HSE run on rhombohedral TiBaO3, Fe_i (remark: this charge state isn't settled) finished: shortest Fe–O bond length, q = +4 = 1.78 Å, shortest Fe–O bond length, q = +3 = 1.81 Å, shortest Fe–O bond length, q = +2 = 1.89 Å, shortest Fe–O bond length, q = +1 = 1.92 Å, shortest Fe–O bond length, q = -2 = 1.96 Å